First-principles data

Calculations on the tetragonal Co4 Pt3 (101) surface (#139) (film 7.9 angstroms in thickness) with DFT-PBEsol yield an average DOS within approximately ±0.2 eV of the Fermi level of 1.241 states/eV per atom, a spin polarization near the Fermi level of -56.29 % and a maximum site-projected spin moment of 2.009 μ_B.
With DFT-r2SCAN, we obtain for Zr substituting for Sc in a sheet of ScSe2 (1 in 12) an electron affinity of 5.02 eV.
Calculations on the (001) surface of RbBS3 (P21/c) (8.4 Å film) with DFT-HSE06 yield a surface energy of 0.23 J m-2.
With AM05, we obtain for a neutral vacancy on the Al sublattice (site 2 of 7) in monoclinic Al7 As2 Sb5 (#8) (supercell size: 42 atoms) a maximum site-projected spin moment of 0.081 μ_B.
With r2SCAN+D3(BJ)-ATM, we obtain for F at the O position in orthorhombic La5 O1 Si3 (#69) (1 out of 4) a substitutional energy of 0.22 eV.
Calculations on Se at the S position in 2H-WS2 (1 out of 16) with rVV10 yield a substitutional energy of 0.68 eV.
Calculations on tetragonal In5 Ni1 Pd4 (#123) with DFT-PBEsol yield a softest optical mode frequency at q = 0 (negative if unstable) of 43.97 cm^-1.
With DFT-r2SCAN, we obtain for monoclinic Se1 Te1 Zr1 (#11) (remark: doubtful: it includes the strain energy of another functional's geometry) a formation energy of -1.31 eV atom⁻¹.